At the r²SCAN level, Cr2MoN2Pd2W3 (space group Fmmm) shows an average distance between W and its 2 nearest neighbours of 2.037 Å.